Calculated properties

At the B2GP-PLYP-D3(BJ)//ωB97X-D3(BJ) level, gaseous Si(nPr)F3 (name: trifluoro(propyl)silane) (remark: the ion is at best metastable; a dipole-bound anion wouldn't show in this basis) shows an EA_ad of -0.97 eV. According to PBE0-D3(BJ)//ωB97X-D3(BJ), gaseous MgH2 (name: magnesium dihydride) (remark: not checked against measurements; the ion is at best metastable) has an EA_ad of 0.23 eV and a VDE of the anion of 0.69 eV. At the PBE0-D3(BJ)//ωB97X-D3(BJ) level, gaseous RuOF3 (name: trifluorooxoruthenium) (remark: not checked against measurements; a ground state's spin is unsure) shows an EA_ad of 3.36 eV and a VDE of the anion of 3.75 eV. At the B2GP-PLYP-D3(BJ)//ωB97X-D3(BJ) level, gaseous Si2Cl6 (name: hexachlorodisilane (HCDS)) (remark: not checked against measurements) shows an EA_ad of 1.14 eV and a VDE of the anion of 2.65 eV.